{"formula": "a-InGaZnO₄ model prepared by cooling at 3 K/ps", "case": "In atom (neighbours O at 2.16, 2.20, 2.22, 2.23, 2.39 and 2.42 Å; nearest metal Ga at 3.15 Å; 2.05 Å from the defect) at an O vacancy (charge +1; the missing O was bonded to 1 In, 1 Ga and 1 Zn; nearest metals Ga at 1.9 Å, In at 2.1 Å, Zn at 2.2 Å, Ga at 3.6 Å and Ga at 3.7 Å)", "xc": "HSE06 on r²SCAN geometries", "remark": "a learned potential made the glass; this form is never the stable one in HSE06", "s-projected atomic spin population (PAW sphere) [electrons]": 0.010, "p component of the local spin magnetization in the PAW sphere [electrons]": 0.007, "d-orbital spin population in the atom's PAW sphere [electrons]": 0.003}
{"formula": "α-quartz SiO2(0001) with 9.7 geminal silanols per nm², then modified (OH replaced by Cl: 0.7 per nm²)", "case": "recoil ejection of Cl from the surface, topmost Cl, bonded to 1 surface Si atom, initial velocity along the outward normal, 1.44 nm² supercell, T = 0 K", "xc": "r²SCAN molecular dynamics", "remark": "not checked against measurements", "estimated final outward KE of ejected Cl following a recoil of 6.31 eV [eV]": 0.12, "estimated final outward KE of ejected Cl following a recoil of 6.657 eV [eV]": 0.41, "estimated final outward KE of ejected Cl following a recoil of 7.39 eV [eV]": 1.17}
{"formula": "clean Mo(110)", "case": "reaction Ru(dmpd)2 → C14H21Ru* + H* (by C-H scission; Ru(dmpd)2 = bis(2,4-dimethylpentadienyl)ruthenium), 1.12 nm² periodic slab model", "xc": "rev-vdW-DF2//r²SCAN+rVV10", "remark": "r2SCAN+rVV10 missed its lab check on barriers", "ETS − E(separated reactants) [eV]": -3.92}
{"formula": "baddeleyite-type HfO₂", "case": "Se incorporated on the O sublattice (SeO), on O bonded to 3 Hf at 2.08 Å on average, magnetization 0 μB per cell at charge +6 and 1 μB per cell at charge +5, not the lowest-energy form at charge +5", "xc": "HSE", "remark": "it has rearranged away from the named sites; one charge is never the lowest (negative U); an unsure charge correction; such values missed their lab check", "structural relaxation energy of the q = +6 state from the atomic positions of the q = +5 state [eV]": 2.13, "SHR in charge state +6, from the geometry of charge state +5": 43, "ħω_eff, charge state q = +6, along the +6/+5 configuration coordinate [meV]": 47, "structural relaxation energy of the q = +5 state from the atomic positions of the q = +6 state [eV]": 1.47, "SHR in charge state +5, from the geometry of charge state +6": 57, "ħω_eff, charge state q = +5, along the +6/+5 configuration coordinate [meV]": 22}
{"formula": "clean W(110)", "case": "reaction [C2H5O]* + Hf(NEtMe)4 → NEtMe* + [C2H5O]Hf(NEtMe)3 (Hf(NEtMe)4 = tetrakis(ethylmethylamido)hafnium) at a full inhibitor layer of ethanol (bound by EtOH → C2H5O* + ½ H2; 6.7 per nm²), less one molecule per cell,, 1.48 nm² periodic slab model", "xc": "rev-vdW-DF2//r²SCAN+rVV10", "remark": "not checked against measurements; an inhibitor lifts off the surface, over an unknown barrier; from a constrained structure, not a true saddle; the reference layer relaxed to a lower form", "ETS − E(separated reactants) [eV]": 2.79, "energy barrier with respect to the adsorbed state [eV]": 3.51}
{"formula": "Si(100)-(2×1), with one H on each dimer atom", "case": "O atom (in C2H4O2; bonded to H and C) of reacted acetic acid (inserted into a surface Si-Si bond), coverage 0.85 per nm²", "xc": "r²SCAN on r²SCAN+rVV10 geometries", "remark": "other products may be lower", "ground-state Bader charge of O [e]": -1.20, "Q_Bader of O (final state, incl. core-hole charge) [e]": -0.73, "adsorbate's uptake of Bader electrons in response to core ionisation (overstates the charge transfer)": 0.24}
{"formula": "Ru substituting for one Cu atom in the first layer of the Cu(111) surface", "xc": "rev-vdW-DF2", "remark": "this method missed its lab check on pure metals", "substitutional energy of Ru at the Cu site (μ_Ru and μ_Cu from the pure solids) [eV]": 1.43, "energy of the impurity at this site relative to the same kind of site 4.1 Å deep (negative means more stable here) [eV]": 0.45}
{"formula": "amorphous In-Zn oxide (In:Zn = 1:3)", "case": "O atom (neighbours Zn at 1.91 Å (which has 4 O), Zn at 2.06 Å (5 O), Zn at 2.08 Å (4 O), In at 2.15 Å (5 O)), defect-free, quenched sample 1", "xc": "r²SCAN ΔSCF", "remark": "not checked against measurements; a learned potential made the glass", "ΔBE(O 1s) relative to the O mean in the defect-free film [eV]": -0.29}
{"formula": "titanium-doped R3m InGaZnO₄ with a dopant concentration of 3.1×10²¹ cm⁻³ (25% of the zinc sites)", "case": "Ga and Zn on separate crystal planes, periodically arranged neutral dopants, cell fixed to the undoped r2SCAN one, spin-orbit interaction omitted", "xc": "HSE06 on r²SCAN geometries", "remark": "this method missed its lab check; dopant states pin the Fermi level, so the carrier count is an estimate", "m_opt,∥c (undoped host, RBA, matched electron concentration) [m_0]": 1.05, "optical effective mass normal to c of the undoped host at the same electron density in the rigid-band approximation [m_0]": 0.510}
{"formula": "Ge(100)-(2×1), with one SH and one H on each dimer, and every SH on the same side of the row", "case": "band of the Ge-S stretch of SH bonded to Ge (mixed with the motion of the slab's own bonds; 4 modes per cell), 1.3 nm² cell", "xc": "r²SCAN+rVV10", "harmonic wavenumber of the lowest mode in the band [cm^-1]": 359, "highest harmonic frequency in the band [cm^-1]": 383}
{"formula": "t-phase ZrO₂ (P42/nmc) with 3.12% Mg (cation-site basis) and 1.56% compensating O vacancies (O-site basis)", "case": "in-plane lattice fixed to the polar phase's (111) plane at -1% biaxial strain, most stable orientation of this phase, one Zr₃₁MgO₆₃ special quasirandom structure", "xc": "r²SCAN", "remark": "not checked against measurements", "shortest edge length of the pseudo-cubic unit cell [Å]": 5.083, "intermediate pseudo-cubic cell parameter [Å]": 5.085, "longest pseudocubic lattice parameter [Å]": 5.213}
{"formula": "(Mg, Si)-codoped w-AlN with Mg on 8.33% and Si on 8.33% of cation sites", "case": "zero stress, one Al₄₀Mg₄Si₄N₄₈ special quasirandom structure (SQS)", "xc": "HSE06 on r²SCAN+rVV10 geometries", "remark": "this method missed its lab check", "computed E_gap (counting any defect levels) [eV]": 4.96}
{"formula": "H_i in a-In-Ga-Zn-O (In:Ga:Zn = 4:1:1)", "case": "independent structural model 1 with 174 atoms", "xc": "HISS + transition-state theory with r²SCAN prefactors", "remark": "a learned potential made the glass; the activation energy is too high, to judge by measurements", "effective activation energy of defect diffusion, charge state +1, 100 to 400 °C [eV]": 1.79, "base-10 logarithm of the diffusivity prefactor D0 in cm²/s in the +1 charge state, 100–400 °C": -0.6}
{"formula": "polar o-phase (Pca21) ZrO₂ (111) film with 8 layers of metal ions and vacuum on both sides", "case": "spontaneous polarization along c, positive termination gains 1 F⁻ and negative termination has 1 O swapped for F, both per 46 Å²", "xc": "r²SCAN on r²SCAN+rVV10 geometries", "remark": "not checked against measurements", "surface formation energy (mean of both faces, relative to the crystal and free HF and H2O at 0 K) [J m-2]": 0.78, "energy measured from bulk monoclinic (P21/c) and reservoirs of free HF and H₂O at 0 K [meV per cation]": 189.1, "relative energy of the parent bulk polymorph, referenced to bulk monoclinic P21/c [meV per cation]": 50.0, "ΔE_rxn per surface charge pair for bare slab + HF → modified slab + H₂O [eV]": -3.726, "difference in vacuum energy level, positively poled face minus negatively poled face [eV]": 0.29}
{"formula": "O-site N in amorphous In-Zn mixed oxide ([In]:[Zn] = 5:1)", "xc": "HSE06 (relaxed in HSE06)", "remark": "a learned potential made the glass; not checked against measurements, and a related check on crystals missed", "σ[ε(+1/-1)], site-to-site [eV]": 0.30, "σ[ε(+1/0)], site-to-site [eV]": 0.36, "σ[ε(0/-1)], site-to-site [eV]": 0.42, "site-to-site spread (1σ) in the (+1/-1) defect level position above Ev [eV]": 0.37, "site-to-site spread (1σ) in the (+1/0) defect level position above Ev [eV]": 0.42, "site-to-site spread (1σ) in the (0/-1) defect level position above Ev [eV]": 0.47}
{"formula": "elementary step SiBrI₂* → SiI₂* + Br* over the silicon-terminated (021) facet of C49-phase TiSi₂ (axis convention a < c < b)", "xc": "rev-vdW-DF2", "remark": "this method missed its lab check; the surface itself rearranges; an adsorbate has partly split; the barrier may be far too high, as the path may not begin at the reactant's lowest pose; an earlier saddle may be higher", "activation barrier relative to the adsorbed reactant [eV]": 0.59}
{"formula": "Ti(NH₂)Cl₃* + H* → Ti(NH₂)Cl₂* + HCl* step on the (100) surface of TiN with mixed N/Ti termination", "xc": "rev-vdW-DF2", "remark": "this method missed its lab check; freeing the products takes more than this barrier; only an estimate, as no saddle converged; a reactant or product has no intact minimum", "activation energy relative to the separately adsorbed reactants [eV]": 2.11}
{"formula": "Ru_S in free-standing monolayer 2H-WS₂", "xc": "r²SCAN+rVV10", "remark": "such values missed their lab check", "(+/0) donor level above the valence band [eV]": 0.13, "(+/0) donor level below the conduction band [eV]": 1.84, "position of the +1/0 defect transition level relative to E_vac [eV]": -5.82, "(0/-) acceptor level above the valence band [eV]": 1.91, "(0/-) acceptor level below the conduction band [eV]": 0.06, "position of the 0/-1 defect transition level relative to E_vac [eV]": -4.04}
{"formula": "(Be, Sn)-codoped w-AlN with Be on 25% and Sn on 25% of cation sites", "case": "zero stress, one Al₂₄Be₁₂Sn₁₂N₄₈ special quasirandom structure (SQS)", "xc": "HSE", "remark": "the same calculation in r2SCAN+rVV10 missed its lab check", "thickness-mode electromechanical coupling coefficient kt² [%]": 7.0}
{"formula": "EtSH adsorbed on hydroxylated α-Al2O3(0001), with 15.3 bridging OH per nm²", "case": "molecularly adsorbed at 0.73 per nm²", "xc": "RPA@PBEsol//r²SCAN+rVV10", "remark": "not checked against measurements", "ΔE_ads (negative means binding) [eV]": -0.35}
{"formula": "reaction [CH3][N]1[Si]2[N]([CH3])[C]12[CH3]* → cyclo[C(CH3)N(CH3)SiN(CH3)]* on Ru(10-11)", "xc": "harmonic transition-state theory on rev-vdW-DF2", "remark": "this method missed its lab check on barriers; the barrier may be far too high, as the path may not begin at the reactant's lowest pose; further bonds break past the saddle", "common logarithm of the rate constant of the back reaction in s⁻¹ at 300 °C": 8.4}
{"formula": "isolated Ar⁰–Ca⁰ atom pair", "case": "lowest-energy state found, with respect to the isolated atoms", "xc": "scalar-relativistic LDA", "remark": "not checked against measurements", "interatomic potential at 3 Å [eV]": 0.089, "interatomic potential at 3.25 Å [eV]": 0.027, "interatomic potential at 3.5 Å [eV]": -0.010, "interatomic potential at 3.75 Å [eV]": -0.029, "interatomic potential at 4 Å [eV]": -0.037}
{"formula": "aqueous conversion of [Bi(C2H3O2)(H2O)6]²⁺ (dodecahedral, singlet, ligand bound by 2 carboxyl O) to [Bi(C2H3O2)(H2O)7]²⁺ (square antiprismatic, singlet, ligand bound by 1 carboxyl O)", "case": "balanced by liquid water; ligand, in any protonation state: acetate", "xc": "r²SCAN-D4/SMD//B3LYP-D4 with no outer waters", "remark": "not checked against measurements", "standard Gibbs energy change (ΔG°, 25 °C) [kJ mol⁻¹]": 14.7}
{"formula": "GaN", "case": "Ni interstitial (Niᵢ), charge +2, spin 1, about C3v symmetry, nucleus: Ga with 4 N at 1.91 to 2.01 Å and 1 Ni at 2.63 Å, 2.63 Å from the atom with the most spin, mean of 3 alike", "xc": "DD-PBE0 on HSE06 geometries", "remark": "the isotropic part lacks core polarization", "gallium-69 contact hyperfine constant [MHz]": -5.20, "dipolar hyperfine coupling T(⁶⁹Ga) (A∥ = A_iso + 2T) [MHz]": 0.80}
{"formula": "β-Si3N4(10-10) with 4.5 NH2 and 4.5 NH per nm²", "case": "band of the N-H stretch of NH bonded to two Si (6 modes per cell), 1.3 nm² cell", "xc": "GGA-PBEsol", "remark": "not checked against measurements; rough, from few k-points", "IR band intensity per simulation cell (sum over both field directions parallel to the surface) [km/mol]": 450}
{"formula": "C at the coherent interface of Rh(111) with Ru(0001)", "case": "one solute atom per 0.75 nm², matched at 1:1 surface cells, rotated by 0°, Ru strained by -0.6% and -0.6%", "xc": "r²SCAN", "remark": "not checked against measurements; an idealized interface, with no sites tried inside the Ru; the host has moments that may be an artifact; the conductor would break within itself first", "free-surface segregation energy from an interstitial site in bulk Rh (negative if bound) (solute on the Ru fracture surface) [eV]": -0.97}
{"formula": "tantalum and nitrogen co-doped monoclinic ZrO₂ (P21/c) with cation-site and anion-site dopant fractions of 6.25% and 3.12% respectively", "case": "zero stress, one Zr₃₀Ta₂O₆₂N₂ special quasirandom structure (SQS)", "xc": "r²SCAN", "remark": "not checked against measurements", "average high-frequency dielectric constant ε∞": 5.01}
{"formula": "Ta-doped polar orthorhombic (Pca2_1) HfO₂ with Ta on 12.5% of the cation sites and compensating vacancies on 3.12% of the cation sites", "case": "σ = 0, Hf₂₇Ta₄O₆₄ SQS (one configuration), monodomain, direction 1 = longest axis, direction 3 = +P defined from the fluorite structure", "xc": "r²SCAN+rVV10", "clamped-ion contribution to the piezoelectric constant e33 [C m⁻²]": 0.61, "e33 − e33^(0), with e33^(0) the clamped-ion term [C m⁻²]": -2.18, "C33 at fixed internal atomic coordinates [GPa]": 453}
{"formula": "gaseous (2,4-dimethylpentadienyl)(ethylcyclopentadienyl)ruthenium (Ru(EtCp)(dmpd))", "case": "C atom (bonded to 3 C and Ru; C-C 1.43 to 1.50 Å, C-Ru 2.15 Å; one of 2 alike), isolated molecule", "xc": "PBEsol ΔSCF on r²SCAN+rVV10 geometries", "remark": "its lab check passed, but lacked some of these elements", "vacuum-referenced C 1s core-level binding energy calibrated against one experimental peak [eV]": 290.35, "shift in C 1s core ionisation energy relative to carbon attached to 4 H in CH₄ gas [eV]": -0.49}
{"formula": "BN", "sg": "F-43m", "case": "Be on B's site, charge -1, no free-carrier scattering, 1e20 defects/cm³", "xc": "PBEsol (partly with r²SCAN force constants) + T-matrix and Boltzmann transport", "remark": "the same calculation in r2SCAN missed its lab check on dopants that give free carriers; the defect's scattering is probably a little low", "lattice thermal conductivity κL at 200 K [W m-1 K-1]": 1480, "lattice thermal conductivity κL at 400 K [W m-1 K-1]": 552, "lattice thermal conductivity κL at 600 K [W m-1 K-1]": 394}
{"formula": "(111)-oriented bixbyite In₂O₃ hydroxylated to 3.4 bridging OH per nm² and then covered with 3.4 adsorbed HF per nm²", "case": "in-plane supercell area: 1.78 nm2", "xc": "r²SCAN+rVV10", "remark": "a rebuilt layer, which a real surface needn't reach", "Ev of the slab's upper half relative to E_vac [eV]": -7.36, "vacuum-referenced CBM projected on the upper half of the slab [eV]": -5.42}